First-principles data

r²SCAN+rVV10 run on RhSbSe4 in C2/m finished: phonon cutoff frequency = 262 cm-1, ω_LO,max at Γ = 262 cm-1, DOS-weighted average phonon frequency ω_av = 162 cm-1, equivalent Debye temperature for the first phonon frequency moment = 311 K, maximum phonon gap width Δω_max = 0 cm-1, zero-point vibrational energy = 30.2 meV per atom
r²SCAN+U run on perovskite dysprosium orthoferrite finished: root-mean-square displacement of dysprosium atoms along a at 298 K = 0.061 Å, u_rms(Dy) along b at 298 K = 0.071 Å, Dy c-axis RMS displacement at 298 K = 0.069 Å, root-mean-square displacement of iron atoms along a at 298 K = 0.063 Å, u_rms(Fe) along b at 298 K = 0.061 Å, Fe c-axis RMS displacement at 298 K = 0.063 Å
r²SCAN run on ordered Mg0.25Zn0.75O in Pmn21 (remark: signs depend on the cell's orientation) finished: linear electrooptic coefficient r33 (electronic only) = -2.86 pm/V, linear electrooptic coefficient r13 (electronic only) = 0.99 pm/V, linear electrooptic coefficient r23 (electronic only) = 0.99 pm/V, linear electrooptic coefficient r42 (electronic only) = 0.97 pm/V, linear electrooptic coefficient r51 (electronic only) = 0.97 pm/V
r²SCAN with spin–orbit coupling run on YSbS3 in P21/m (remark: The undoped crystal's own electrons and holes change the coefficient by 10 μV/K or more up to 10¹⁸ per cm³ at 900 K, and the second set's often at heavier doping and lower temperature too. Those values hang on the gap, and on giving electrons and holes the same relaxation time. r2SCAN usually makes a gap too narrow. HSE06 gives these bands a gap of 1.36 eV) finished: electrical conductivity per relaxation time σ/τ of the undoped material in its most conductive direction at 600 K = 0.00097 ×10¹⁸ per Ω m s, electrical conductivity per relaxation time σ/τ of the undoped material in its most conductive direction at 900 K = 0.047 ×10¹⁸ per Ω m s, electrical conductivity divided by relaxation time (undoped, second-best conducting axis, 600 K) = 0.00036 ×10¹⁸ per Ω m s, electrical conductivity divided by relaxation time (undoped, second-best conducting axis, 900 K) = 0.012 ×10¹⁸ per Ω m s, undoped conductivity-to-relaxation-time ratio in the third most conductive principal direction at 600 K = 0.00021 ×10¹⁸ per Ω m s, undoped conductivity-to-relaxation-time ratio in the third most conductive principal direction at 900 K = 0.0079 ×10¹⁸ per Ω m s